DFT results

Task: estimate the DFT-r2SCAN result for Mg2Y6GaSi3 [I4mm] (remark: doubtful: the cell and its end members may not have kept one structure).
Answer: ΔE_mix vs. P4/mmm MgY3Ga2 and P4/mmm MgY3Si2 5.185 meV atom⁻¹